{"compound": "Nb8Al2C3N3", "space_group": "P-3m1, trigonal", "system": "under uniaxial strain of +2.25% in the [0001] direction", "method": "PBE", "density of states within about 0.4 eV of the Fermi level [states/eV per atom]": 0.411, "energy relative to the unstrained cell [meV/atom]": 5.538, "uniaxial stress, positive in tension [GPa]": 6.145}